DFT results

- a-GaZnO (Ga:Zn = 5:1), O vacancy holding one H (charge 0; with one electron trapped on metals): HSE06 on r²SCAN geometries (remark: not checked against measurements; a learned potential made the glass; such forms are almost never the stable ones; some sites may ionize in a larger cell; some sites aren't minima in HSE06) average overall EPR linewidth (standard deviation) from In, Ga and H hyperfine interactions for 32 sites 98.8 mT, σ of the entire EPR pattern (In, Ga and H hfs), min of 32 sites 44.5 mT, maximum standard deviation of the full EPR spectrum due to In, Ga and H hyperfine coupling among 32 sites 195.3 mT, 1σ spread over 32 sites in the rms width of the full EPR spectrum due to In, Ga and H hyperfine splittings 43.4 mT
- elementary step MoF6* + SiH3* → MoF5* + SiH3F* on Si-terminated Mo5Si3(110): optB88-vdW//rev-vdW-DF2 (remark: the same calculation in rev-vdW-DF2 missed its lab check; a lower path, on which other bonds change too, may exist; further bonds break past the saddle) activation barrier with respect to the separately adsorbed reactants 1.67 eV
- quartz (silica) [P3221, trigonal], S-O pair (S(O)–O(i)), charge +1, spin 1/2, about C1 symmetry, nucleus: S with 1 O at 1.57 Å and 1 Si at 2.17 Å, part of the defect and with the most spin: HSE06 hybrid DFT (remark: the sign means little, as η is near 1) C_Q(³³S) 38.6 MHz, EFG asymmetry (V_xx − V_yy)/V_zz 0.93
- Cl at the bcc Mo Σ13 (510)[001] symmetric tilt boundary, solute coverage of one atom per 0.76 nm²: r2SCAN meta-GGA (remark: only its sign was checked against measurements) Rice-Wang change in cleavage work per impurity atom (negative when embrittling), impurity left in place on cleavage -3.85 eV, W_sep(segregated) − W_sep(clean), as-cleaved solute position -0.81 J m-2
- hydroxylated m-HfO2(-111) with terminal and bridging OH coverages of 2.3 and 2.3 nm⁻², surface Hf atom (bonded to 6 O, and to Cl of the adsorbate; 1.5 Å below the adsorbate-free surface's top heavy atom) beside intact adsorbed SiCl2, θ = 0.76 nm⁻²: r²SCAN ΔSCF on r²SCAN+rVV10 geometries (remark: its lab check passed, but had no case like this; at best metastable, as a reacted form is lower; less sure, as electrons probably drifted into a level that the hole pulls down; less sure for a transition metal in a compound) Hf 4f7/2 binding energy shift relative to the substrate peak 0.23 eV, final-state term of ΔE_B(Hf 4f7/2) relative to the substrate peak 0.03 eV
- RuTi(111) [Pm-3m, cubic], 15.9 Å slab cleaved between layers 0.89 Å apart to expose Ti and Ru on opposite faces, positions optimized in the 1×1 cell, ruthenium lying 0.84 Å below the highest atom of the titanium face: r2SCAN meta-GGA (remark: r2SCAN probably overstates the clean faces' magnetism) outward displacement from the ideal bulk position -0.10 Å, lateral displacement relative to the bulk-terminated position 0.00 Å, Bader effective charge Q -1.81 e, shortest Ru-Ti interatomic distance 2.546 Å, local magnetic moment 0.00 μ_B
- wurtzite gallium nitride, F-Li pair (F(N)–Li(Ga)), charge 0, Cs symmetry, local vibrational mode: the 5th highest of 6, in a phonon gap: r2SCAN meta-GGA (remark: its lab check passed, but had no case like this) mode frequency (harmonic) 417 cm⁻¹, vibrational frequency in the harmonic approximation with lithium-6 rather than lithium-7 in the defect centre 425 cm⁻¹, harmonic frequency ω with nitrogen-15 substituted for one nitrogen-14 atom at a distance of 1.97 Å from the defect's lithium 413 cm⁻¹
- a-GaZnO (Ga:Zn = 1:5), O atom (neighbours Zn at 1.92 Å (which has 3 O), Zn at 1.99 Å (4 O), Zn at 2.00 Å (4 O), Zn at 2.06 Å (3 O); 2.91 Å from the defect) at an O vacancy holding two H (charge 0; as two H on metals; the missing O was bonded to 2 Ga and 1 Zn; nearest metals Ga at 1.8 Å, Zn at 2.0 Å, Ga at 2.8 Å, Zn at 3.2 Å and Zn at 3.3 Å): r²SCAN ΔSCF (remark: not checked against measurements; a learned potential made the glass; includes a lasting rearrangement of the glass) O 1s core-level shift (CLS) from the mean O binding energy in the pristine film 0.62 eV
- 3C-silicon carbide, substitutional Ga on the C site (Ga(C)), defect charge +1, spin moment 2 μ_B, concentration 1·10²⁰ cm⁻³, neglecting scattering by free electrons and holes: HSE06 (partly with r²SCAN force constants) + T-matrix and Boltzmann transport (remark: the same calculation in r2SCAN missed its lab check on dopants that give free carriers; leaves out scattering by the defect's spin or reorientation; rough, as its electronic state depends on the k-points) average phonon-defect scattering rate at 2 THz due to the mass difference only 0.32 ns⁻¹, average phonon-defect scattering rate at 3 THz due to the mass difference only 2.1 ns⁻¹, average phonon-defect scattering rate at 4 THz due to the mass difference only 9.7 ns⁻¹, average phonon-defect scattering rate at 6 THz due to the mass difference only 160 ns⁻¹, average phonon-defect scattering rate at 8 THz due to the mass difference only 120 ns⁻¹, average phonon-defect scattering rate at 12 THz due to the mass difference only 55 ns⁻¹
- diamond(100)-(2×1), with one H on each dimer atom, etch step (*C)2(*CH)CH + HCl(g) → (*C)(*CH)CHCl + *CH (HCl breaking the C-C back bond), 1.01 nm² cell: transition-state theory on HSE06-D3(BJ)//r²SCAN+rVV10 (remark: r2SCAN+rVV10 missed its lab check on barriers) log10 of the forward rate per vacant site (s⁻¹) from the gas at a reactant partial pressure of 1 Torr and 25 °C -66.2, log10 of the forward rate per vacant site (s⁻¹) from the gas at a reactant partial pressure of 1 Torr and 250 °C -36.7, log10 of the forward rate per vacant site (s⁻¹) from the gas at a reactant partial pressure of 1 Torr and 600 °C -21.0, log₁₀[k(25 °C)/s⁻¹] for reaction from the adsorbed complex -60.3, log₁₀[k(250 °C)/s⁻¹] for reaction from the adsorbed complex -29.9
- rutile titanium dioxide [P42/mnm, tetragonal], substitutional Pd on the Ti site (Pd(Ti)), charge 0, atom: Ti with 6 O at 1.94 to 1.98 Å, 3.6 Å from the defect: HSE06 ΔSCF on r²SCAN geometries (remark: such values missed their lab check, which had only other elements) binding-energy shift of the Ti 2p photoemission peak from its position in the defect-free material -0.05 eV
- non-defective N atom near the Si3N4/Si(001) interface, 0.1 Å into the Si from interface 1, total charge +1, reaction: H in a bond of the channel → H on the interface's N: HSE06 + transition-state theory with a kT/h prefactor (remark: one path at one site in one model; not checked against measurements) log10(k_f/s⁻¹) with zero-point energy correction at 125 °C -0.3, log10(k_f/s⁻¹) with zero-point energy correction at 400 °C 5.4